Crystal, Space group, Case, Theory, Remark, Result, experimental value
Y2SiO5 (YSO), "C2/c, no. 15", -, DFT-r2SCAN, -, electronic permittivity by r2SCAN 3.15, -
orthorhombic platinum monogermanide, -, -, r²SCAN+rVV10, -, density 13.71 g/cm³; energy above competing phases -36 meV/atom; cohesive energy 5.57 eV/atom; states at Fermi level 0.23 per eV per atom, -
B4BaS7, "Pmn2_1, no. 31", -, "the study of doping limits (r²SCAN, against HSE06's band edges)", -, n-type doping limit below the conduction-band bottom 1.45 eV; p-type doping limit above the valence-band top 0.32 eV; higher doping limit 1.45 eV, -
Ge32IrSc15, "Cm, no. 8", -, DFT-r2SCAN, -, energy of formation -0.52 eV/atom, -
SnS (tin(II) sulfide), "Pnma, no. 62", -, vdW-DF-cx, -, density 5.29 g/cm³; energy above competing phases -116 meV/atom, density = 5.2 g/cm³ (orthorhombic)
CuIr2Tm2, "Immm, no. 71", (103) facet, DFT-r2SCAN, -, surface energy 1.70 J/m2, -
Mg2GeO4 (magnesium orthogermanate), "Imma, no. 74", (001) facet, band alignment in G0W0 (on r²SCAN's bands), -, ionisation energy by G0W0 at the most stable face 8.99 eV; electron affinity by G0W0 at the most stable face 2.60 eV, -
copper(II) molybdate-III, "P-1, no. 2", -, DFT-r2SCAN, -, bulk modulus 105 GPa, "bulk modulus = 62 GPa (α, third-order Birch-Murnaghan fit, B' = 5.1, high-pressure powder XRD)"
Fe8RuSe15, "R3, no. 146", -, DFT-HSE06, -, calculated band gap 1.50 eV, -
NbSi, "Pnma, no. 62", -, DFT-r2SCAN, -, mean surface energy of the equilibrium shape 1.54 J/m²; share of the equilibrium shape on its main form of face 44 %; flatness of the equilibrium shape 1.089; elongation of the equilibrium shape 1.26; sphericity of the equilibrium shape 0.90; formation energy of a 5 nm particle -0.394 eV per atom, -
CrSi2-type HfSn2, -, -, DFT-r2SCAN, -, energy of formation -0.26 eV/atom, -
InS3Si, "P1, no. 1", -, r²SCAN+rVV10, -, net moment 0.00 μB/atom, -
CaPtSb, "F-43m, no. 216", -, r²SCAN+rVV10, -, mean surface energy of the equilibrium shape 0.853 J/m²; flatness of the equilibrium shape 1; elongation of the equilibrium shape 1; sphericity of the equilibrium shape 0.93; formation energy of a 5 nm particle -0.772 eV per atom, -
gamma-Ba4O9Ta2, "P6_3/m, no. 176", -, r²SCAN+rVV10, -, density 6.69 g/cm³; energy above competing phases 0 meV/atom; cohesive energy 6.70 eV/atom, -
Se4SnZr, "Imm2, no. 44", -, r²SCAN+rVV10, -, density 5.49 g/cm³; energy above competing phases 58 meV/atom; cohesive energy 4.32 eV/atom, -
B2FeIr5Sc2, "P4/mbm, no. 127", (110) facet, DFT-r2SCAN, "on (110), O next to Sc, H to Fe", energy of H2O's fragments side by side in r2SCAN -2.58 eV, -
La2Mn3ZnGe4, P42/mcm, -, DFT-r2SCAN, -, density 6.73 g/cm³; energy above competing phases 6 meV/atom; cohesive energy 4.07 eV/atom; states at Fermi level 0.40 per eV per atom, -
C2HfZr, "P4/mmm, no. 123", (110) facet, r²SCAN+rVV10, -, work function 4.22 eV, -
Sb2Se4Si, "R-3m, no. 166", -, rev-vdW-DF2, -, energy of formation -0.17 eV/atom, -
CdHf2N, "P6_3/mmc, no. 194", (10-12) facet, DFT-r2SCAN, -, work function 3.93 eV, -
CNZr4, "Imma, no. 74", (110) facet, DFT-r2SCAN, -, work function 3.49 eV, -
Magnéli phase O15V8, -, element: V, PBEsol+U+V (U and V by linear response), -, largest moment of an atom by PBEsol+U+V 1.47 μB, -
B4C (boron carbide), "Cm, no. 8", -, DFT-r2SCAN, -, electronic permittivity by r2SCAN 6.78, -
SmRuGe, P4/nmm, -, DFT-r2SCAN, 4f levels left out, calculated band gap 0.00 eV, -
Hf3GeO8, I-42m, -, DD-r²SCANH with spin-orbit coupling, -, excess of the least direct gap over the band gap by DD-r2SCANH 0.15 eV, -
Y2Pt, Pnma, (001) surface, DFT-r2SCAN, "on (001), C next to Y, H to Pt and Y", energy of CH4's fragments side by side in r2SCAN -0.59 eV, -
Mg3O6W, "P2_1/c, no. 14", -, r²SCAN+rVV10, -, energy of formation -2.77 eV/atom, -
HfZrO4 (HZO), "P-1, no. 2", -, DFT-r2SCAN, without LO-TO splitting, top optical phonon 759 cm-1, -
BaO9Si4, "P321, no. 150", -, DD-RSH-CAM with spin-orbit coupling, -, calculated band gap 8.71 eV, -
B8F32Ga7Sb, "I-42m, no. 121", start: r²SCAN, GW (G0W0 from r²SCAN), -, calculated band gap 3.86 eV, -
Ga2Te5 (digallium pentatelluride), "I4/m, no. 87", -, DD-r²SCANH with spin-orbit coupling, -, excess of the least direct gap over the band gap by DD-r2SCANH 0.03 eV, -
Ba4O6Pd, "R-3c, no. 167", -, DD-RSH-CAM with spin-orbit coupling, -, calculated band gap 4.18 eV, -